Simulation summary

transition-state theory on optB88-vdW//r2SCAN+rVV10 gives the reaction OH* + Si(nBu)(OH)3 → C4H11O3Si* + H2O (Si(nBu)(OH)3 = butyltrihydroxysilane) on amorphous HfO2 surface bearing 6.7 OH groups per nm² (supercell area 1.19 nm², p_gas = 10 Pa) (remark: r2SCAN+rVV10 missed its lab check on sticking probabilities; a lower path may exist; one patch of a glass that a learned potential made; with estimated vibrations) a Arrhenius activation energy of the reaction from the adsorbed state (250 °C) of 0.39 eV, a log10 of the rate constant of the reaction from the adsorbed state in s⁻¹ (250 °C) of 9.0, a log10 of the reverse rate constant in s⁻¹ (250 °C) of 7.6 and a log10 of the reaction probability per collision (250 °C) of 0.0. transition-state theory on ωB97M-V//r2SCAN+rVV10 predicts that the reaction [C5H9O2]* + Mo(CO)6 → [C5H9O2]Mo(CO)5* + CO at a full inhibitor layer of pivalic acid (bound by tBuCOOH + NH2* → C5H9O2* + NH3; 3.4 per nm²), less one molecule per cell, on amorphous Si3N4 surface with 4.3 NH2 nm⁻² and 4.3 NH nm⁻² (supercell area 1.16 nm², p_gas = 10 Pa) (remark: not checked against measurements; its edge-sharing tetrahedra may be unusually reactive; one patch of a glass that a learned potential made; the slab has a lower form; with estimated vibrations) has a Arrhenius activation energy of the reaction from the adsorbed state (250 °C) of 1.29 eV, a log10 of the rate constant of the reaction from the adsorbed state in s⁻¹ (250 °C) of 0.2, a log10 of the reverse rate constant in s⁻¹ (250 °C) of 8.5 and a log10 of the reaction probability per collision (250 °C) of -10.9. transition-state theory on r2SCAN+rVV10 gives the reaction Ru(PhEt)(Et-chd) → Ru(PhEt)* + Et-chd (Ru(PhEt)(Et-chd) = (1-ethyl-1,4-cyclohexadiene)(ethylbenzene)ruthenium) at a full inhibitor layer of (dimethylamino)trimethylsilane (bound by SiMe3(NMe2) + H* → SiC3H9* + C2H7N; 2.8 per nm²) on amorphous SiO2 surface bearing 4.1 OH groups per nm² (supercell area 1.45 nm², p_gas = 10 Pa) (remark: not checked against measurements; a higher saddle may lie on the way; crowded by its periodic images; from a constrained structure, not a true saddle; one patch of a glass that a learned potential made; the constraint may raise the top; the slab has a lower form; the top is only rough; with estimated vibrations) a Arrhenius activation energy of the reaction from the adsorbed state (250 °C) of 3.99 eV, a log10 of the prefactor of the reaction from the adsorbed state in s⁻¹ (250 °C) of 13.1 and a log10 of the rate constant of the reaction from the adsorbed state in s⁻¹ (250 °C) of -25.4. transition-state theory on HSE06-D3(BJ)//r2SCAN+rVV10 predicts that the reaction O-H* + MoOCl4 → O-MoOCl3* + HCl on amorphous Ta2O5 surface bearing 4.7 OH groups per nm² (supercell area 1.27 nm², p_gas = 10 Pa) (remark: r2SCAN+rVV10 missed its lab check on sticking probabilities; a lower path may exist; a proton moves first, over the path's highest saddle; includes a surface proton's move; one patch of a glass that a learned potential made; other bonds change too; the slab has a lower form) has a Arrhenius activation energy of the reaction from the adsorbed state (250 °C) of 0.21 eV and a log10 of the rate constant of the reaction from the adsorbed state in s⁻¹ (250 °C) of 10.5. transition-state theory on rev-vdW-DF2//r2SCAN+rVV10 predicts that the reaction MoO2Cl2 → MoO2Cl* + Cl* at a full inhibitor layer of acetylacetone (enol) (bound by Hacac → C5H7O2* + ½ H2; 2.7 per nm²) on bare Cu(111) (1.48 nm² cell, gas at 10 Pa) (remark: not checked against measurements; from a constrained structure, not a true saddle; the adsorbed precursor is ionized, so this holds only at about one per cell; the inhibitors move aside, over an unknown barrier; the top may be a constrained point on the way into the layer; with estimated vibrations) has a Arrhenius activation energy of the reaction from the adsorbed state (400 °C) of 0.18 eV, a log10 of the rate constant of the reaction from the adsorbed state in s⁻¹ (400 °C) of 10.8 and a log10 of the forward rate per site in s⁻¹, ignoring the reverse reaction (400 °C) of 1.7. transition-state theory on rev-vdW-DF2//r2SCAN+rVV10 predicts that the reaction AlMe3 → C3H8Al* + H* (by C-H scission; AlMe3 = trimethylaluminium) on clean tungsten (110) surface (supercell area 1.13 nm², p_gas = 10 Pa) (remark: this method missed its lab check on sticking probabilities; a lower path may exist; with estimated vibrations) has a Arrhenius activation energy of the reaction from the adsorbed state (250 °C) of 0.40 eV, a log10 of the rate constant of the reaction from the adsorbed state in s⁻¹ (250 °C) of 9.8, a log10 of the reverse rate constant in s⁻¹ (250 °C) of 3.9 and a log10 of the reaction probability per collision (250 °C) of 0.0. transition-state theory on rev-vdW-DF2//r2SCAN+rVV10 predicts that the reaction HfI4 → HfI3* + I* on clean ruthenium (0001) surface (supercell area 1.01 nm², p_gas = 10 Pa) (remark: this method missed its lab check on sticking probabilities; other bonds change too) has a Arrhenius activation energy of the reaction from the adsorbed state (250 °C) of 0.08 eV, a log10 of the rate constant of the reaction from the adsorbed state in s⁻¹ (250 °C) of 11.4, a log10 of the reverse rate constant in s⁻¹ (250 °C) of 11.2 and a log10 of the forward rate per site in s⁻¹, ignoring the reverse reaction (250 °C) of 3.9. transition-state theory on rev-vdW-DF2//r2SCAN+rVV10 predicts that the reaction O-H* + MoOF4 → O-MoOF3* + HF at a full inhibitor layer of (dimethylamino)trimethylsilane (bound by SiMe3(NMe2) + H* → SiC3H9* + C2H7N; 2.7 per nm²), less one molecule per cell, on amorphous Al2O3 surface bearing 7.2 OH groups per nm² (supercell area 1.11 nm², p_gas = 10 Pa) (remark: not checked against measurements; one patch of a glass that a learned potential made; the slab has a lower form; with estimated vibrations) has a Arrhenius activation energy of the reaction from the adsorbed state (400 °C) of 0.66 eV, a log10 of the rate constant of the reaction from the adsorbed state in s⁻¹ (400 °C) of 8.3, a log10 of the reverse rate constant in s⁻¹ (400 °C) of 3.3, a Arrhenius activation energy of desorption of the gaseous product (400 °C) of 0.83 eV, a log10 of the rate constant of desorption of the gaseous product in s⁻¹ (400 °C) of 8.0 and a log10 of the reaction probability per collision (400 °C) of -0.5.